Calculated properties

HfO2 on Si(001) with an interfacial SiO2 layer, Hf atom (bonded to 6 O at 1.95 to 2.47 Å; 2.5 Å from the defect's centre; 0.6 Å into the amorphous HfO2 from the SiO2/HfO2 interface nearest the channel's upper face) at an O vacancy (charge 0; 1.6 Å into the amorphous HfO2 from the SiO2/HfO2 interface nearest the channel's upper face) in a stack by PBEsol ΔSCF on HSE06 geometries (remark: atoms' shifts narrowly missed their lab check; one small model of the interface; atoms move off their sites; the defect has rebonded away from its first site; without the defect, a final state kept from drawing electrons into an empty level; a final state kept from drawing electrons into an empty level; the frozen core made Hf's shifts 21% too large in test molecules) → Hf 4f core-level shift (CLS) referenced to the same atom in the defect-free cell -0.65 eV, initial-state part of the defect-induced Hf 4f BE shift (same atom, with vs. without the defect) -0.58 eV, final-state (screening) contribution to the Hf 4f binding energy shift relative to the same atom in the defect-free structure -0.07 eV
(001)-oriented monoclinic HfO2 on amorphous SiO2, Hf atom (bonded to 5 O at 1.92 to 2.18 Å; 3.6 Å from the defect's centre; 1.2 Å into the monoclinic HfO2 from the interface) at an O vacancy (charge +2; 3.4 Å into the monoclinic HfO2 from the interface) in a stack by HSE06 ΔSCF (remark: atoms' shifts narrowly missed their lab check; one small model of the interface; atoms move off their sites; the defect has rebonded away from its first site; the frozen core made Hf's shifts 21% too large in test molecules) → Hf 4f core-level shift (CLS) referenced to the same atom in the defect-free cell 1.25 eV